{"compound": "an O vacancy with added H near the interface of amorphous SiO2 on amorphous InGaZnO4 (model 2)", "system": "1.7 Å into the amorphous SiO2 from interface 1", "method": "HISS", "remark": "one site in one model; a metastable level in HSE06; the passivant doesn't stay bonded at the defect; a nearby site is lower; a lower state of another sort isn't counted; includes a wider rearrangement of the stack; the same calculation in HSE06 missed its lab check", "transition level above valence band of amorphous InGaZnO4 (+2/+1) [eV]": 3.01}
{"compound": "O-deficient site (V_O) with added N close to the a-Al2O3/a-InGaZnO4 interface", "system": "5.1 Å deep in a-Al2O3, measured from interface 1", "method": "TASK", "remark": "one site in one model; the same calculation in HSE06 missed its lab check", "transition level above valence band of amorphous InGaZnO4 (+1/0) [eV]": 0.32, "transition level above valence band of amorphous InGaZnO4 (0/-1) [eV]": 1.32}